DFT results

clean molybdenum (110) surface, reaction Hf(NMe2)4 → C8H23HfN4* + H* (by C-H scission; Hf(NMe2)4 = tetrakis(dimethylamido)hafnium) at a full inhibitor layer of trimethoxy(propyl)silane (bound by Si(nPr)(OMe)3 → SiC5H13O2* + CH2O* + ½ H2; 2.0 per nm²), lateral cell area: 1.54 nm² | r2SCAN+rVV10 (remark: the inhibitors move aside, over an unknown barrier) | q_Bader of the reacting Mo atom at the transition state: 0.24 e | q_Bader of the reacting C atom at the transition state: 0.25 e | q_Bader of the reacting H atom at the transition state: -0.22 e
clean tungsten (110) surface, reaction Mo(NtBu)2(NMe2)2 → Mo(NtBu)2(NMe2)* + NMe2* (Mo(NtBu)2(NMe2)2 = bis(tert-butylimido)bis(dimethylamido)molybdenum) at a full inhibitor layer of aniline (bound by aniline → C6H6N* + ½ H2; 2.0 per nm²), lateral cell area: 1.48 nm² | r2SCAN+rVV10 (remark: an unconfirmed saddle) | q_Bader of the reacting Mo atom at the transition state: 1.88 e | q_Bader of the reacting N atom at the transition state: -1.20 e